Calculated properties

formula & symmetry & case & method & remark & result \\
\hline
gas-phase dissociation SnMeF2 → SnMeF + F & - & - & r²SCAN-D4//ωB97X-D3(BJ) & not checked against measurements & bond dissociation energy (BDE) at 0 K 3.77 eV \\
N interstitial in a monoclinic HfO$_2$(010) stack sandwiched between TiN(001) electrodes, with 7.5 more O atoms per nm² & - & electrode outer plane, interface 1, 9.4×10¹³/cm² & LAK & one site in one model & Bader partial charge of N -1.00 e \\
polar orthorhombic Hf$_{0.5}$Zr$_{0.5}$O$_2$ (space group 29) with cation-site La at 6.25% and compensating O vacancies on 1.56% of the O sublattice & - & (111) epitaxial film, biaxial strain of +1%, alloy modelled by one Hf$_{15}$Zr$_{15}$La$_2$O$_{63}$ SQS, spatially uniform switching where the spacer layers turn polar and the polar layers turn into spacers & r²SCAN+rVV10 & - & average displacement of the anions with respect to the cations 0.489 Å; effective charge per anion over the polarization reversal path -1.95 e \\
gas-phase dissociation TaCl3(OEt)⁻ → TaCl3⁻ + OEt & - & - & ωB97M-V//ωB97X-D3(BJ) & not checked against measurements; spin-contaminated; a ground state's spin is unsure; a structure keeps a stray imaginary mode & dissociation energy (T = 0 K) 4.76 eV \\
aluminum nitride & - & $\mathrm{Cd_{Al}}$, minimum-energy configuration at every charge state & DD-r²SCAN & not checked against measurements & E(1-/0) - E$_{VBM}$ 1.49 eV; pressure coefficient of ε(0/-1) − E$_V$ 2 meV/GPa; rate of change with pressure of E$_C$ − E$_T$ for the (0/-1) level 42 meV/GPa \\
the gas-phase reaction [Mo(OMe)5]2 → 2 Mo(OMe)5 & - & - & a collision-limit estimate on r²SCAN-D4//PBE0-D3(BJ) & not checked against measurements; a ground state's spin is unsure & upper limit of log10 k∞ (k∞ in s⁻¹) at 200 °C 7.8; upper limit of log10 k∞ (k∞ in s⁻¹) at 300 °C 10.3; upper limit of log10 k∞ (k∞ in s⁻¹) at 400 °C 12.0 \\
silicon carbide & No. 186 & one B atom replacing one C atom at the (3,1)-type single Shockley SF on (0001), 4H structure, Zhdanov symbol written toward the silicon face, -1 charge state, energy zero at its cubic site in the bulk on the lower-energy side of the polar stacking fault & PBEsol on rescaled r²SCAN geometries (VASP) & not checked against measurements; uncertain by about 0.005 eV from the potential step across the fault & site energy at 0.9 Å from the fault center toward the cation face (cubic stacking) -0.049 eV; segregation energy E$_{seg}$ (negative if favorable) in locally cubic stacking, 1.6 Å from the fault center on the anion-face side 0.039 eV \\
gallium nitride & - & $\mathrm{Si_{N}}$, total magnetic moment 0 μB for q = +5 and 1 μB for q = +4 & r2SCAN & it has rearranged away from the named sites; one charge is never the lowest (negative U); the same atoms are lower as another defect; an unsure charge correction & ΔQ (+5/+4) 5.42 amu^½ Å; maximum displacement of any atom between the q = +5 and q = +4 geometries 0.52 Å \\